Computed values

compound, symmetry, method, average volume per atom [Å^3/atom]
SnRuGe, "F-43m, cubic", r2SCAN, 19.2
Hg3SSe2, "P3m1, trigonal", r2SCAN, 28.4
ZnTlAlS3Te, "P1, triclinic", PET-OMat-S (machine-learned potential), 26.0
In3NSb2, "I-4m2, tetragonal", PBEsol, 26.9